Calculated properties

When neutral antisite iodine on the lithium sublattice in LiNi2IO6 (R3) (periodic cell with 40 atoms) is calculated with PBEsol (remark: doubtful), the total magnetic moment per cell is 2 μB.
When Hf8InGaAl2N4 (Imm2) is calculated with PET-MAD-S 1.6 (machine-learned potential), the E_f is -1.2 eV per atom.
When a substitutional tantalum impurity at the scandium site in ScNi2Cu4 (I4/mmm) (1 in every 4 substituted) is calculated with LDA, the N(E) within ~0.4 eV of EF is 0.707 states/eV per atom.
We ran PBEsol on In2GeTe6 (C2/c) and found that its minimum interatomic distance is 2.593 angstrom.
We ran r²SCAN+rVV10 on Ta3MoSi2C6 (P3m1) and found that its N(E) within ~0.4 eV of EF is 0.364 states/eV per atom.
When a neutral astatine monovacancy in LaSAt (R-3m) (periodic cell with 24 atoms) is calculated with HSE06+D3(BJ), the calculated widest gap in the density of states around EF is 2.614 eV, the calculated energy of the lowest unoccupied state relative to the highest occupied state is 0.514 eV, the total magnetic moment per cell is 1 μB and the maximum local spin moment is 0.072 μB.
We ran HSE06+SOC on a substitutional titanium impurity at the bismuth site in Cu2BiInSe4 (I-42m) (1 in every 4 substituted) and found that its total magnetic moment per cell is 1.001 μB, its maximum local spin moment is 0.874 μB and its magnitude of the largest atomic orbital magnetic moment is 0.009 μB.
We ran r2SCAN on V4Mo3 (R-3m) and found that its a-axis lattice constant is 4.281 angstrom and its c-axis length is 18.72 angstrom.